Within r2SCAN hyperfine tensors, a complex of NV⁻ and three side-position Si impurities (10% ²⁹Si) in diamond (0.5% ¹³C) at an applied strain of (+2, +2, 0)% is found to have a number of nuclear memory qubits per defect of 0.462.